Simulation summary

PtNiAl3 (P3m1), Pb substituting for Pt (site 2 of 3), 1 in 12 by r2SCAN meta-GGA -> a 4.139 Å, lattice constant c 15.22 Å, average distance from the dopant site to its 11 nearest neighbors 2.877 Å, change in cell volume per atom 1.761 %
triclinic Zr₄Ti₃N₇ (P1̄, triclinic) by r2SCAN meta-GGA -> a 3.137 Å, cell length b 7.056 Å, lattice constant c 7.704 Å
cubic Fe₃SnC (Pm3̄m, cubic) by r2SCAN meta-GGA -> a 3.794 Å; vs observed: a = 3.867 Å (cubic antiperovskite)
BaCaZnBi2 (Cmc21), Ge substituting for Bi (8-fold site), 1 in 12 by r2SCAN meta-GGA -> a 4.725 Å, cell length b 18.59 Å, lattice constant c 7.481 Å, average distance from the dopant site to its 8 nearest neighbors 3.075 Å, change in cell volume per atom -1.562 %
rhombohedral ordered Hg₀.₇₅Zn₀.₂₅Se₀.₂₅Te₀.₇₅ (R3m, rhombohedral), antimony at the tellurium position (Sb_Te) (next to 4 Hg), substitution level 1/12 by r2SCAN meta-GGA -> a 4.478 Å, lattice constant c 44.41 Å, average distance from the dopant site to its 4 nearest neighbors 2.714 Å, change in cell volume per atom -0.511 %
Ti₂AlC MAX phase by r2SCAN meta-GGA -> a 3.055 Å, lattice constant c 13.72 Å; vs observed: a = 3.04, c = 13.6 Å (MAX phase)
tetragonal LiCu₂TaSe₄ (P4̄2m, tetragonal) by r2SCAN meta-GGA -> a 5.660 Å, lattice constant c 6.254 Å
Ga2NP (Cm) by r2SCAN meta-GGA -> a 18.21 Å, cell length b 3.510 Å, lattice constant c 5.781 Å
β-mercury(II) sulfide, niobium at the mercury position (Nb_Hg), substitution level 1/16 by r2SCAN meta-GGA -> a 5.937 Å, average distance from the dopant site to its 4 nearest neighbors 2.402 Å, change in cell volume per atom 0.447 %
hcp Ni (P63/mmc), Sn substituting for Ni, 1 in 36 by r2SCAN meta-GGA -> a 2.464 Å, lattice constant c 4.097 Å, average distance from the dopant site to its 12 nearest neighbors 2.546 Å, change in cell volume per atom 2.297 %
cubic CaSiO3 perovskite (Pm-3m), K substituting for Ca, 1 in 7 by r2SCAN meta-GGA -> a 3.584 Å, average distance from the dopant site to its 12 nearest neighbors 2.589 Å, change in cell volume per atom 0.730 %
trigonal Cd₄Hg₂Se₃Te₃ (P3m1, trigonal) by r2SCAN meta-GGA -> a 4.494 Å, lattice constant c 21.99 Å
η-Ti₃Cu₃O, antimony at the copper position (Sb_Cu) (6-fold site), substitution level 1/12 by r2SCAN meta-GGA -> a 11.27 Å, average distance from the dopant site to its 6 nearest neighbors 2.549 Å, change in cell volume per atom 2.733 %
trigonal Mg₃IrCu₂ (P3̄m1, trigonal), iron at the copper position (Fe_Cu) (site 3 of 3), substitution level 1/12 by r2SCAN meta-GGA -> a 4.390 Å, lattice constant c 10.82 Å, average distance from the dopant site to its 14 nearest neighbors 2.903 Å, change in cell volume per atom 0.690 %
SrHfO3 (Cmcm), In substituting for Sr (4-fold site), 1 in 8 by r2SCAN meta-GGA -> a 8.125 Å, cell length b 8.193 Å, lattice constant c 8.179 Å, average distance from the dopant site to its 4 nearest neighbors 2.435 Å, change in cell volume per atom -0.507 %
rhombohedral NaLa₂FeO₆ (R3̄, rhombohedral) by r2SCAN meta-GGA -> a 5.673 Å, lattice constant c 13.19 Å
trigonal Ta₂Mo (P3̄m1, trigonal), zirconium at the tantalum position (Zr_Ta) (next to 6 Mo and 2 Ta), substitution level 1/24 by r2SCAN meta-GGA -> a 4.617 Å, lattice constant c 5.592 Å, average distance from the dopant site to its 8 nearest neighbors 2.866 Å, change in cell volume per atom 0.597 %
trigonal Sc₂In₃GaN₆ (P3m1, trigonal) by r2SCAN meta-GGA -> a 3.227 Å, lattice constant c 15.61 Å
tetragonal Sc₂GaAl₃N₆ (P4mm, tetragonal), titanium at the scandium position (Ti_Sc) (site 1 of 2), substitution level 1/8 by r2SCAN meta-GGA -> a 3.008 Å, lattice constant c 12.63 Å, average distance from the dopant site to its 6 nearest neighbors 2.100 Å, change in cell volume per atom -1.014 %
rhombohedral ordered Hf₀.₅Ti₀.₅C (R3m, rhombohedral), manganese at the titanium position (Mn_Ti) (site 1 of 4), with 25% manganese by r2SCAN meta-GGA -> a 3.179 Å, lattice constant c 61.14 Å, average distance from the dopant site to its 6 nearest neighbors 2.136 Å, change in cell volume per atom -1.646 %
orthorhombic Ca₃SiO (Imma, orthorhombic), carbon at the silicon position (C_Si), substitution level 1/6 by r2SCAN meta-GGA -> a 6.629 Å, cell length b 9.362 Å, lattice constant c 6.562 Å, change in cell volume per atom -1.836 %
perovskite YTiO₃, phosphorus at the oxygen position (P_O) (5-fold site), substitution level 1/24 by r2SCAN meta-GGA -> a 5.769 Å, cell length b 7.662 Å, lattice constant c 5.376 Å, average distance from the dopant site to its 2 nearest neighbors 2.255 Å, change in cell volume per atom 3.224 %
tetragonal Ag₂GaGeTe₄ (I4̄, tetragonal), iron at the gallium position (Fe_Ga), substitution level 1/4 by r2SCAN meta-GGA -> a 6.380 Å, lattice constant c 12.31 Å, average distance from the dopant site to its 4 nearest neighbors 2.570 Å, change in cell volume per atom -1.716 %
YIn7 (Fm-3m), Ga substituting for In (next to 12 In), 1 in 28 by r2SCAN meta-GGA -> a 9.339 Å, average distance from the dopant site to its 12 nearest neighbors 3.253 Å, change in cell volume per atom -0.877 %
LiSrP (P4/nmm), Se substituting for P, 1 in 16 by r2SCAN meta-GGA -> a 4.374 Å, lattice constant c 6.821 Å, average distance from the dopant site to its 4 nearest neighbors 2.748 Å, change in cell volume per atom -0.010 %
monoclinic ordered Ba₀.₇₅Sr₀.₂₅RuO₃ (Pm, monoclinic) by GGA-PBEsol -> a 5.590 Å, cell length b 7.927 Å, lattice constant c 5.615 Å
cubic WPbO₄ (P2₁3, cubic), vanadium at the tungsten position, substitution level 1/4 by r2SCAN meta-GGA -> a 7.295 Å, average distance from the dopant site to its 4 nearest neighbors 1.723 Å, change in cell volume per atom -3.522 %
geikielite (magnesium titanium trioxide), silicon at the magnesium position (Si_Mg), substitution level 1/8 by r2SCAN meta-GGA -> a 5.030 Å, lattice constant c 13.74 Å, average distance from the dopant site to its 6 nearest neighbors 1.838 Å, change in cell volume per atom -1.895 %
AlB2-type CrB2 (P6/mmm), Sn substituting for Cr, 5.56% Sn by r2SCAN meta-GGA -> a 2.989 Å, lattice constant c 3.124 Å, average distance from the dopant site to its 12 nearest neighbors 2.412 Å, change in cell volume per atom 2.817 %
orthorhombic Fr₂ZnSe₂ (Ibam, orthorhombic) by r2SCAN meta-GGA -> a 7.610 Å, cell length b 14.74 Å, lattice constant c 6.728 Å
LiZnCl3 (Cmc21), Cu substituting for Zn, 1 in 6 by r2SCAN+D3(BJ) -> a 3.704 Å, cell length b 18.77 Å, lattice constant c 6.082 Å, average distance from the dopant site to its 4 nearest neighbors 2.257 Å, change in cell volume per atom -0.940 %
triclinic La₂Y₃ScTe₆ (P1̄, triclinic) by r2SCAN meta-GGA -> a 4.383 Å, cell length b 8.873 Å, lattice constant c 9.862 Å